DFT results

r2SCAN gives Ir incorporated on the Sn sublattice (Ir<sub>Sn</sub>) in NaCl-type tin monoselenide (1 in 16) a lattice parameter along the a axis of 5.967 angstrom, a mean dopant-site bond length (CN = 6) of 2.615 angstrom and a lattice volume change on a per-atom basis of -2.718 %. HSE06 gives AlGa<sub>4</sub>In<sub>2</sub>As<sub>7</sub> in No. 160 a lattice parameter along the a axis of 4.104 angstrom and a c of 70.54 angstrom. PBEsol gives Ge incorporated on the B sublattice (Ge<sub>B</sub>) (site 1 of 2) in iron pyroborate (Fe<sub>2</sub>B<sub>2</sub>O<sub>5</sub>) in No. 2 (1 in 8) a lattice parameter along the a axis of 3.058 angstrom, a length of lattice vector b of 6.355 angstrom, a c of 9.343 angstrom, a mean dopant-site bond length (CN = 3) of 1.807 angstrom and a lattice volume change on a per-atom basis of 3.694 %. r2SCAN gives hP6-tungsten diboride a lattice parameter along the a axis of 2.927 angstrom and a c of 7.727 angstrom. r2SCAN gives GaZnAu<sub>2</sub>La in No. 119 a lattice parameter along the a axis of 4.358 angstrom and a c of 11.07 angstrom. r2SCAN gives Y incorporated on the Hf sublattice (Y<sub>Hf</sub>) in Nb<sub>3</sub>HfO<sub>6</sub> in No. 148 (1 in 4) a lattice parameter along the a axis of 8.224 angstrom, a c of 14.46 angstrom, a mean dopant-site bond length (CN = 6) of 2.220 angstrom and a lattice volume change on a per-atom basis of 1.156 %. r2SCAN predicts that P incorporated on the C sublattice (P<sub>C</sub>) in GaTi<sub>6</sub>C in No. 148 (1 in 4) has a lattice parameter along the a axis of 7.782 angstrom, a c of 7.238 angstrom, a mean dopant-site bond length (CN = 6) of 2.301 angstrom and a lattice volume change on a per-atom basis of 1.793 %. PBEsol predicts that S incorporated on the Se sublattice (S<sub>Se</sub>) (6-fold site) in SnNb<sub>6</sub>Se<sub>8</sub> in No. 147 (1 in 16) has a lattice parameter along the a axis of 9.869 angstrom, a c of 3.441 angstrom, a mean dopant-site bond length (CN = 6) of 2.581 angstrom and a lattice volume change on a per-atom basis of -1.038 %. r2SCAN predicts that C incorporated on the P sublattice (C<sub>P</sub>) (site 2 of 2) in Ga<sub>2</sub>InPAs<sub>2</sub> in No. 156 (1 in 8) has a lattice parameter along the a axis of 4.003 angstrom, a c of 20.10 angstrom, a mean dopant-site bond length (CN = 4) of 2.089 angstrom and a lattice volume change on a per-atom basis of -2.103 %. r2SCAN+D3(BJ) gives Bi incorporated on the Se sublattice (Bi<sub>Se</sub>) (next to 1 Ga and 2 In) in ordered In<sub>0.75</sub>Ga<sub>0.25</sub>Se<sub>0.5</sub>S<sub>0.5</sub> in No. 8 (1 in 6) a lattice parameter along the a axis of 11.35 angstrom, a length of lattice vector b of 3.874 angstrom, a c of 9.904 angstrom, a mean dopant-site bond length (CN = 3) of 2.912 angstrom and a lattice volume change on a per-atom basis of 3.235 %. r2SCAN gives Zn incorporated on the Ge sublattice (Zn<sub>Ge</sub>) (9-fold site) in Ni<sub>6</sub>LaGe<sub>4</sub> in No. 187 (1 in 12) a lattice parameter along the a axis of 6.791 angstrom, a c of 3.851 angstrom, a mean dopant-site bond length (CN = 9) of 2.451 angstrom and a lattice volume change on a per-atom basis of -0.005 %. HSE06 predicts that Na substituting for Ag in AgAlO2 in Pna21 (1 in 8) has a lattice parameter along the a axis of 5.452 angstrom, a length of lattice vector b of 6.975 angstrom, a c of 5.381 angstrom, a mean dopant-site bond length (CN = 4) of 2.359 angstrom and a lattice volume change on a per-atom basis of -0.454 %. r2SCAN predicts that AuRuTa in No. 107 has a lattice parameter along the a axis of 3.308 angstrom and a c of 8.953 angstrom. r2SCAN predicts that Ni substituting for P (site 2 of 2) in CdP2 in Pna21 (1 in 16) has a lattice parameter along the a axis of 9.814 angstrom, a length of lattice vector b of 5.374 angstrom, a c of 5.292 angstrom, a mean dopant-site bond length (CN = 2) of 2.094 angstrom and a lattice volume change on a per-atom basis of -0.579 %. r2SCAN gives Sn incorporated on the Zn sublattice (Sn<sub>Zn</sub>) in wurtz-stannite copper zinc silicon sulfide (1 in 4) a lattice parameter along the a axis of 7.576 angstrom, a length of lattice vector b of 6.359 angstrom, a c of 6.137 angstrom, a mean dopant-site bond length (CN = 4) of 2.720 angstrom and a lattice volume change on a per-atom basis of 3.125 %. r2SCAN predicts that Ca incorporated on the Y sublattice (Ca<sub>Y</sub>) (6-fold site) in Ga<sub>2</sub>Ni<sub>3</sub>Y in No. 191 (1 in 6) has a lattice parameter along the a axis of 8.896 angstrom, a c of 3.858 angstrom, a mean dopant-site bond length (CN = 6) of 2.797 angstrom and a lattice volume change on a per-atom basis of 0.166 %. HSE06 gives Na2HgSnSe4 in I-4 a lattice parameter along the a axis of 6.670 angstrom, a c of 11.21 angstrom, a calculated density of 4.535 g/cm³, an average nearest-neighbor distance of 2.643 angstrom and a smallest interatomic separation of 2.534 angstrom. PBEsol gives Co<sub>5</sub>Fe<sub>12</sub>Ce<sub>2</sub> in No. 166 (remark: doubtful) a lattice parameter along the a axis of 8.165 angstrom and a c of 12.40 angstrom. r2SCAN gives P substituting for C (next to 1 Mo and 3 Si) in WMoSi3C5 in R3m (1 in 20) a lattice parameter along the a axis of 3.115 angstrom, a c of 41.55 angstrom, a mean dopant-site bond length (CN = 4) of 2.198 angstrom and a lattice volume change on a per-atom basis of 2.403 %. r2SCAN gives Zn<sub>3</sub>Cu<sub>2</sub>Au<sub>3</sub> in No. 189 (remark: doubtful: the k-mesh, or the interpolation on it, may be too coarse) a lattice parameter along the a axis of 7.128 angstrom and a c of 2.783 angstrom. r2SCAN predicts that N substituting for S (4-fold site) in Pd3S8 in R-3 (1 in 24) has a lattice parameter along the a axis of 8.345 angstrom, a c of 9.778 angstrom, an average nearest-neighbor distance at the doped site of 1.555 angstrom and a lattice volume change on a per-atom basis of -2.402 %. r2SCAN gives Zn incorporated on the In sublattice (Zn<sub>In</sub>) in InZr<sub>4</sub>MgC<sub>2</sub> in No. 187 (1 in 4) a lattice parameter along the a axis of 3.339 angstrom, a c of 15.46 angstrom, a mean dopant-site bond length (CN = 12) of 3.238 angstrom and a lattice volume change on a per-atom basis of -0.724 %. r2SCAN gives Sc3In3TiSe8 in R-3m a lattice parameter along the a axis of 7.692 angstrom and a c of 22.79 angstrom. r2SCAN+D3(BJ) predicts that P incorporated on the Sb sublattice (P<sub>Sb</sub>) (3-fold site) in Sb<sub>2</sub>AsSe<sub>2</sub> in No. 12 (1 in 12) has a lattice parameter along the a axis of 11.13 angstrom, a length of lattice vector b of 3.989 angstrom, a c of 12.98 angstrom, a mean dopant-site bond length (CN = 3) of 2.369 angstrom and a lattice volume change on a per-atom basis of -1.075 %. r2SCAN predicts that Ag<sub>2</sub>Pd<sub>2</sub>Sr<sub>7</sub> in No. 44 has a lattice parameter along the a axis of 4.396 angstrom, a length of lattice vector b of 16.79 angstrom and a c of 10.38 angstrom. r2SCAN+rVV10 gives Ge2SbS3 in P-1 a lattice parameter along the a axis of 3.563 angstrom, a length of lattice vector b of 7.526 angstrom and a c of 10.54 angstrom. r2SCAN gives aluminum-site bismuth in B2 RuAl in Pm-3m (1-in-16 replacement) a lattice parameter along the a axis of 3.006 angstrom, a mean dopant-site bond length (CN = 8) of 2.649 angstrom and a lattice volume change on a per-atom basis of 2.373 %. r2SCAN predicts that Ni<sub>9</sub>Hf<sub>2</sub>Ca in No. 12 has a lattice parameter along the a axis of 8.400 angstrom, a length of lattice vector b of 4.849 angstrom and a c of 8.292 angstrom. r2SCAN gives Mg incorporated on the Sn sublattice (Mg<sub>Sn</sub>) in A15 SnV<sub>3</sub> (1 in 8) a lattice parameter along the a axis of 4.931 angstrom, a mean dopant-site bond length (CN = 12) of 2.738 angstrom and a lattice volume change on a per-atom basis of -0.269 %. r2SCAN gives Ga incorporated on the Pb sublattice (Ga<sub>Pb</sub>) in tetragonal PTO in No. 99 (25% Ga) a lattice parameter along the a axis of 3.818 angstrom, a c of 4.548 angstrom and a lattice volume change on a per-atom basis of 1.589 %. r2SCAN predicts that Ga<sub>2</sub>Au<sub>3</sub>Ba in No. 191 has a lattice parameter along the a axis of 6.221 angstrom and a c of 3.901 angstrom. r2SCAN gives W incorporated on the Ru sublattice (W<sub>Ru</sub>) (site 1 of 3) in high-temperature Ru<sub>2</sub>Ge<sub>3</sub> (1 in 16) a lattice parameter along the a axis of 5.760 angstrom, a c of 9.286 angstrom, a mean dopant-site bond length (CN = 6) of 2.542 angstrom and a lattice volume change on a per-atom basis of 0.917 %.